{"formula": "baddeleyite-type HfO₂", "case": "substitutional Rh on the Hf site, charge -2, spin 1/2, about C1 symmetry, nucleus: Hf with 7 O at 1.98 to 2.25 Å, 3.25 Å from the atom with the most spin", "xc": "hybrid DFT (HSE06)", "remark": "hardly checked against measurements for such a metal; the isotropic part lacks core polarization", "isotropic component of the ¹⁷⁷Hf hyperfine tensor [MHz]": -3.30, "axial part (A∥ − A_iso)/2 of the ¹⁷⁷Hf hyperfine tensor [MHz]": -0.17}